Calculations on CaScTaPt2 [I-4m2] with optB88-vdW yield an electronic density of states near the Fermi level (within about 0.2 eV) of 0.602 states/eV per atom.